Computed values

Q: What does r2SCAN+rVV10 give for Sc3C2 (space group R-3m)?
A: The width of the photon-energy interval showing hyperbolic behaviour is 0.19 eV, the C* is 2, the lightness index L* is 69, the colour coordinate a* is 2, the b* is 0.0 and the smallest eigenvalue of the plasma frequency tensor is 0.34 eV.

Q: What does HSE06 with spin-orbit coupling where it matters, over all directions give for NaBiO2 (space group C2/c)?
A: The m_e* is 0.48 m0.

Task: estimate the r2SCAN result for BaLa₂Fe₂O₇ (barium lanthanum iron oxide) (space group I4/mmm, No. 139).
Answer: elastic shear modulus 77 GPa and E 199 GPa

Q: What does r2SCAN+rVV10 give for In4As3P (space group P-43m)?
A: The phononic thermal conductivity κ_ph parallel to the crystallographic a axis at 300 K from the BTE at the r2SCAN level is 29.28 W/(m K), the lattice thermal cond. κ_latt ∥ b (T = 300 K, r2SCAN, Boltzmann eq.) is 29.28 W/(m K), the c-axis lattice thermal conductivity at 300 K from the Boltzmann transport equation with r2SCAN is 29.28 W/(m K), the mean free path above which phonons carry half of the heat at 300 K (Boltzmann transport, r²SCAN) is 713.0 nm, the direction-averaged phonon thermal conductivity of the isotopically pure crystal at 300 K from the Boltzmann transport equation with r2SCAN is 29.34 W/(m K) and the four-phonon scattering rate of heat-carrying phonons normalized to their total rate at 300 K (Boltzmann equation, r2SCAN functional) is 33.3 %.

Q: What does r2SCAN give for the Er-Ni-Sn compound Er₂Ni₂Sn (space group P4/mbm, No. 127) (remark: 4f levels left out)?
A: The calculated band gap E_g is 0.00 eV.

Task: estimate the HSE06 result for AgZn₂GaO₄ (silver zinc gallium oxide) (space group I-42m, No. 121).
Answer: calculated band gap E_g 1.63 eV

Q: What does r2SCAN+rVV10 give for Y₂O₄ (space group C2/m, No. 12)?
A: The calculated band gap E_g is 4.26 eV.

Task: estimate the vdW-DF-cx result for 1T-NbTe₂ (space group P-3m1, No. 164).
Answer: calculated band gap E_g 0.00 eV
In the lab, NbTe2 (C2/m) shows a band gap of 0 eV (a metal, no gap).

Q: What does r2SCAN give for B2 GaNi (spin-orbit: if heavy)?
A: The ω_log (r2SCAN, with any SOC correction) is 12.8 meV, the defect-free London length λ_L calculated with r2SCAN, including the spin-orbit correction if any is 32 nm, the ξ_clean (r²SCAN, incl. spin-orbit coupling correction, if any) is 961 nm, the r2SCAN pairing gap variation over the Fermi surface, with spin-orbit correction if any is 117 %, the λ⟨ω²⟩ (r2SCAN, with any SOC correction) is 114 meV² and the clean-limit depairing current density is 9.95 MA/cm².

Q: What does r2SCAN give for Rh2CoAl (space group Fm-3m)?
A: The V/N is 13.0 A^3/atom.

Task: estimate the r2SCAN result for a (1 3 1)-oriented surface of Ta₅B₆ (tantalum boride) (space group Cmmm, No. 65).
Answer: electron work function 4.37 eV

Q: What does r2SCAN give for KGe (potassium germanide) (space group I4₁/acd, No. 142)?
A: The heat of formation is -0.28 eV/atom.

Q: What does r2SCAN+rVV10 give for Na₂Al₂P₂O₁₂S (space group Cc, No. 9)?
A: The magnetization M is 0.00 μB/atom.

Q: What does r2SCAN give for a (10-10)-oriented surface of Mn-Ir compound Mn₃Ir (space group P6₃/mmc, No. 194)?
A: The electron work function is 4.27 eV.

Task: estimate the r2SCAN result for a (1 1 3)-oriented surface of Sc-Co-Sn compound ScCo₂Sn₂ (space group Pmmn, No. 59).
Answer: electron work function 4.18 eV

Q: What does r2SCAN give for PrP5 (space group P21/m)?
A: The V/N is 21.9 A^3/atom.

Task: estimate the r2SCAN result for HoFe2Al (space group P63/mmc) (remark: 4f levels left out).
Answer: calculated band gap E_g 0.00 eV

Task: estimate the r2SCAN result for the Ag₃Mo₃O₁₃As (10-11) surface (space group R-3m, No. 166).
Answer: ionisation energy 6.70 eV

Task: estimate the r2SCAN result for Ga₆MoO₁₂ (gallium molybdenum oxide) (space group R-3, No. 148).
Answer: density 6.23 g/cm3, energy above the lowest-energy combination of other phases 109 meV atom⁻¹ and cohesive energy E_c 4.96 eV/atom

Q: What does r2SCAN give for teepleite (Na₂BO₄H₄Cl)?
A: The elastic shear modulus is 23 GPa and the E is 56 GPa.

Task: estimate the r2SCAN result for ZrNb₂C₂ (zirconium niobium carbide) (space group Immm, No. 71).
Answer: 300 K resistivity of 8-nm-wide square nanowires from r2SCAN, corrected for spin-orbit interaction where applicable 21.1 micro-ohm cm, τ_Drude (300 K, r2SCAN, SOC-corrected where applicable) 16.5 fs, Ziman resistivity ρ_e-ph at T = 77 K (r²SCAN plus SOC correction, if any) 1.69 micro-ohm cm, plasma frequency (r2SCAN, with any SOC correction) 4.10 eV, d ln ρ_e-ph/dT at T = 300 K (r2SCAN, SOC-corrected where applicable) 0.443 % per K and maximum-to-minimum directional resistivity ratio from r2SCAN with any spin-orbit coupling correction 3.60

Task: estimate the r2SCANh result for SrZnB2O5 (space group C2).
Answer: ε_s 7.7

Q: What does ensemble Monte Carlo (on r2SCAN's valleys corrected by HSE06) give for Sr₃In₂P₄ (strontium indium phosphide) (space group Pnnm, No. 58)?
A: The Monte Carlo electron mobility along the field at 600 K is 210 cm² V⁻¹ s⁻¹, the mean electron energy ⟨E⟩ (F = 100 kV/cm, T = 600 K) is 0.318 eV, the transient electron drift velocity averaged over the initial 50 nm at 100 kV/cm and 600 K is 1.05 10⁷ cm/s and the electron drift velocity at 100 kV/cm and 600 K is 0.90 10⁷ cm/s.

Task: estimate the optB86b-vdW result for Bi3S4 (space group R-3m).
Answer: heat of formation -0.33 eV/atom